Computed values

Crystal  Case  Functional  Remark  Segregation energy at the most favorable segregation site, referenced to the lowest-energy bulk Cu site (negative means segregation is favorable) [eV]
Cl at the Σ5 [001] symmetric tilt grain boundary with (310) boundary plane in fcc Cu  1.24 solute atoms per nm²  DFT (r2SCAN)  this method missed its lab check  -1.25